Calculated properties

| formula | symmetry | case | functional | remark | result |
|---|---|---|---|---|---|
| VTi3C3 | Cmcm | point defect Hf(Ti) (site 2 of 2), 1 in 12 | HSE06 | - | energy of substitution 0.2 eV |
| HfNbSn2S8 | P3m1 | V substituting for Sn (site 2 of 2), 1 in 6 | r2SCAN+D3(BJ) | doubtful | energy of substitution -1.1 eV |
| Sn3Si13 | Pm | point defect P(Si) (site 4 of 13), 1 in 26 | r2SCAN | - | length of lattice vector a 6.893 Å; unit-cell edge length b 3.997 Å; cell length c 13.06 Å; mean dopant-site bond length (CN = 4) 2.402 Å; volume change per atom -0.393 % |
| IrCo3Ti4As4 | P-43m | - | PBEsol | - | extraordinary minus ordinary refractive index 0.000 |